DFT results

formula; space group; system; functional; remark; result
low-density non-crystalline InGaZnO₄ (mass density 5.24 g/cm³); -; "Ga atom (bonded to 4 O; 3.80 Å from the defect) at an O vacancy with one H 2.3 Å away (charge +1; as H on metal; the missing O was bonded to 1 In, 1 Ga and 1 Zn; the metals nearest to the vacant site are In at 2.1 Å, Zn at 2.4 Å, Ga at 3.3 Å, In at 3.5 Å and Zn at 3.7 Å)"; DFT (r2SCAN); "not checked against measurements; a learned potential made the glass; includes a lasting rearrangement of the glass; without the cell's charged background, about 0.2 eV higher per unit of positive charge; with the core hole its sign may differ"; "initial-state Ga 1s binding-energy shift (relative to its element's mean in the defect-free film) 0.15 eV; initial-state Ga 1s binding-energy shift (relative to the same atom without the defect) 0.06 eV"
the first transition state in the aqueous cleavage of the In-As bond of In(OH)2(H2O)-AsH2 (a cluster model of InAs) by water; -; "no further explicit waters, etchant at 1 mol/L, hydrolysis; at this point: 2 H transfers"; B3LYP-D4/C-PCM; -; "In-As distance (bond to the leaving group) 2.602 Å; magnitude of the imaginary frequency 1196 cm-1"
zinc(II) oxide (ZnO); -; Li_Zn-V_O, charge 0, spin 1/2, about Cs symmetry, nucleus: Zn with 3 O at 1.94 to 1.95 Å, with the most spin, mean of 2 alike; PBEsol on HSE06 geometries; this charge is never the stable one; "quadrupole coupling eQVzz/h of ⁶⁷Zn 38.8 MHz; net spin on the atom (in its Voronoi cell) 0.158 electrons"
ferroelectric o-phase (Pca21) Hf₀.₅Zr₀.₅O₂ (001) layer between two grounded O-terminated RuO₂ (100) contacts; -; 8 cation planes thick, ordered alloy, rutile RuO2 strained to fit the film, abrupt single-domain model, polarization counted from cubic fluorite, with 1/2 H added for each outermost cation at its top interface, polarized away from the top interface, planes counted from the interface that the polarization points away from; r2SCAN+rVV10; not checked against measurements; "mean cation Bader charge in cation plane 7 2.66 e; mean cation Bader charge in cation plane 8 2.62 e"
hydroxylated anatase TiO₂(001) with 4.7×10¹⁴ cm⁻² terminal OH groups; -; reaction O-H* + TiBr4 → O-TiBr3* + HBr (first ligand exchange), 1.28 nm² surface cell; RPBE//r2SCAN+rVV10; "r2SCAN+rVV10 missed its lab check on barriers; a lower path may exist; other bonds change too"; "activation barrier (from the adsorbed state) 1.14 eV; overall barrier (largest rise from any state to a later one, desorption included) 1.59 eV"
zirconium monocarbide (ZrC); Fm3̄m; (210) cleavage, separated between two adjacent mixed Zr–C layers, originally 1.05 Å apart; DFT (r2SCAN); not checked against measurements; "relaxed work of separation (both faces together, in the 1×1 cell) 5.10 J/m²; rigid work of separation (both faces together, unrelaxed) 6.10 J/m²; peak traction (in rigid separation) 37.2 GPa; opening at the peak traction 0.6 Å; rigid work of separation per broken bond 1.58 eV"
pristine Al(110) after an uptake of 13.3 F atoms nm⁻²; -; recoil ejection of AlF from the surface, whole-group outward normal kick of AlF (shared ligands counted), surface bonds 1 Al-Al + 5 Al-F + 1 F-Al, Al depth 2.37 Å below the highest atom, 0.90 nm² cell at 0 K; DFT (r2SCAN); -; "mean Bader charge of the Al bonded to it (before the kick) 2.54 e; mean Bader charge of the F bonded to it (before the kick) -0.90 e"
ferroelectric lithium metatantalate; -; point defect P_Ta; DFT (r2SCAN); -; "distance from the P atom to its nearest neighbour, O (charge +4) 1.51 Å; displacement of the P atom from the lattice site (charge +4) 0.69 Å; distance from the P atom to its nearest neighbour, O (charge +2) 1.52 Å; displacement of the P atom from the lattice site (charge +2) 0.70 Å; distance from the P atom to its nearest neighbour, O (charge 0) 1.54 Å; displacement of the P atom from the lattice site (charge 0) 0.51 Å"
HfZrO4; Pc; F on O's site next to W on Hf's site, polar orthorhombic phase, Hf and Zr in alternate (001) planes, charge 0, spin 3/2, on the O site with 2 Hf and 1 Zr at a mean 2.11 Å, about C1 symmetry, nucleus: Hf with 7 O at 2.04 to 2.23 Å, 3.33 Å from the atom with the most spin; r2SCAN on HSE06 geometries; "hardly checked against measurements for such a metal; the isotropic part lacks core polarization"; "isotropic ¹⁷⁷Hf hyperfine coupling a 5.20 MHz; axial ¹⁷⁷Hf hyperfine coupling b (A∥ = a + 2b) 0.21 MHz"
bare (111) face of Cu₂O; -; "C atom (bonded to H, 2 C and Hf; one of 5 alike) of intact adsorbed HfCp(NMe2)3, surface coverage 0.81 nm⁻²"; r2SCAN ΔSCF on r2SCAN+rVV10 geometries; "not checked against measurements; another termination may be more stable; the surface is metastable, as it has a lower form; partly dissociated, with a bond stretched by over 18%"; initial-state part of the C 1s shift (relative to C bonded to H, 2 C and Hf in gaseous HfCp(NMe2)3) 1.41 eV
one Cl atom on free-standing monolayer 1H-MoS2 with O in place of one S of the upper face; -; where it lands from above; r2SCAN+rVV10; within the noise; "harmonic wavenumber of the guest with the sheet held still (2nd highest mode) 63 cm-1; harmonic wavenumber of the guest with the sheet held still (3rd highest mode) 37 cm-1"
the reaction (CH3)2NNH2* → N(CH3)2* + NH2* on Mo(110) precovered with 10.7 NH per nm²; -; 1.12 nm² cell; harmonic transition-state theory on r2SCAN+rVV10//rev-vdW-DF2; "the same calculation in rev-vdW-DF2 missed its lab check on clean surfaces' barriers; any barrier to entering the layer is left out; may be too fast, as any rise to the separated fragments isn't counted; further bonds break past the saddle"; log10 of the reaction probability per collision from the gas (300 °C, if the layer doesn't block it) -4.0
zinc-blende ZnS; F4̄3m; point defect Kᵢ; hybrid DFT (HSE06); "a lower state may be missing; a further charge may be stable; this method missed its lab check"; "highest stable charge 1 e; lowest stable charge 0.00 e"
a-Ga-Zn-O (cation ratio Ga:Zn = 2:1); -; "O atom (bonded to 2 Ga and 1 Zn; 3.02 Å from the defect) at an O vacancy with one H 4.1 Å away (charge -1; as H on metal; the missing O was bonded to 2 Ga and 1 Zn; the metals nearest to the vacant site are Zn at 1.3 Å, Ga at 1.4 Å, Ga at 2.5 Å, Ga at 3.3 Å and Ga at 3.7 Å)"; HSE06 on r2SCAN geometries; "such values missed their lab check; a learned potential made the glass; metals trap two of the electrons; includes a lasting rearrangement of the glass"; quadrupole coupling C_Q of ¹⁷O 5.81 MHz
anatase TiO₂ (I41/amd) with Ge at 3.12% of the Ti positions and a dopant density of 9.1 × 10²⁰ /cm³; -; periodically repeated neutral dopants, lattice constants fixed at the undoped r2SCAN values, no SOC; DFT (r2SCAN); not checked against measurements; "shift of the valence band edge on doping (aligned at the host's cores) 0.005 eV; spectral weight kept by the valence band edge 99 %; share of the valence band edge on Ge 0.0 %; shift of the conduction band edge on doping (aligned at the host's cores) 0.043 eV; spectral weight kept by the conduction band edge 94 %; share of the conduction band edge on Ge 0.0 %"
gaseous WOCl4(py); -; name: tetrachlorooxo(pyridine)tungsten; ωB97M-V//ωB97X-D3(BJ); not checked against measurements; "vertical ionization energy 10.25 eV; adiabatic ionization energy 9.40 eV; vertical electron affinity 3.13 eV; anion vertical detachment energy 3.63 eV"
anatase TiO2 with 2 Sc for Ti and 1 Mo for Ti in 16 formula units; -; lowest arrangement found, stress-free; r2SCAN+rVV10; "this method missed its lab check; the rutile cell can't hold a distortion that may lower it; these methods wrongly put other TiO2 phases below rutile"; energy relative to the rutile phase 4.4 meV per formula unit
CH₂C(C)CH₂* dissociation to CH₂C(C)CH* + H* on the (110) face of Al-terminated D0₂₃ (ZrAl3-type) ZrAl₃; -; -; rev-vdW-DF2; not checked against measurements; reaction energy (each species adsorbed separately) 0.10 eV
Ge on Si's site near the interface of SiO2 on Si0.75Ge0.25(001) strained to Si; -; d = 1.6 Å from interface 2 into a-SiO₂, local coordination 4 × O; hybrid DFT (HSE06); one site in one model; "net spin moment (charge state 0) 0.00 μB; length of the Ge atom's shortest bond, to O (charge state 0) 1.717 Å; intrinsic atomic orbital (IAO) charge of the Ge atom (charge state 0) 1.71 e"
TiI₄ on N(CH₃)₂-covered C54 TiSi₂(111) (Si-terminated, initially 3.7 N(CH₃)₂/nm²); -; surface cell area 1.36 nm²; RPBE//rev-vdW-DF2; the same calculation in rev-vdW-DF2 missed its lab check on clean surfaces; adsorption energy (negative if bound) 0.06 eV
α-quartz SiO2; P3221; Hf on Si's site next to S on O's site, charge -1, spin 1/2, about C1 symmetry, nucleus: O with 2 Si at 1.61 to 1.62 Å, 3.39 Å from the atom with the most spin; hybrid DFT (HSE06); this charge is never the stable one; "isotropic ¹⁷O hyperfine coupling a -12.8 MHz; axial ¹⁷O hyperfine coupling b (A∥ = a + 2b) -1.05 MHz; quadrupole coupling eQVzz/h of ¹⁷O -5.39 MHz; field-gradient asymmetry η 0.27; net spin on the atom (in its Voronoi cell) 0.029 electrons; net s spin on the atom (in its PAW sphere) 0.001 electrons"
WOF₄ + SiH₂I₂ → WOF₃I + SiH₂FI (gas-phase ligand exchange); -; -; ωB97X-D3(BJ); -; "W-F distance (reacting bond in the first reactant) 1.85 Å; W-F Mayer bond order (reacting bond in the first reactant) 1.02; Hirshfeld charge on the W in the first reactant 1.01 e; Si-I distance (reacting bond in the second reactant) 2.41 Å; Si-I Mayer bond order (reacting bond in the second reactant) 1.18; Hirshfeld charge on the Si in the second reactant 0.24 e"
NbAl3; I4/mmm; D022 structure, in tension along [001], other stresses relaxed; RPBE; past the first instability in r2SCAN; "true tensile stress (at 17.5% tensile strain) 26.6 GPa; true tensile stress (at 20% tensile strain) 27.6 GPa; true tensile stress (at 22.5% tensile strain) 28.1 GPa; true tensile stress (at 25% tensile strain) 28.2 GPa; true tensile stress (at 27.5% tensile strain) 27.9 GPa; true tensile stress (at 30% tensile strain) 27.3 GPa"
decomposition of SiHCl₃* to SiHCl₂* + Cl* over silicon-terminated tetragonal WSi₂(112) with preadsorbed bromine (6.4 atoms/nm²); -; surface cell area 1.24 nm²; rev-vdW-DF2; "this method missed its lab check on clean surfaces' barriers; the surface itself rearranges; the layer has a lower arrangement that the search missed; the barrier may be too high, as the path starts above the reactants' lowest state; the layer rearranges into a higher form than its reference, and a lower one may exist"; activation barrier from the adsorbed reactant 2.03 eV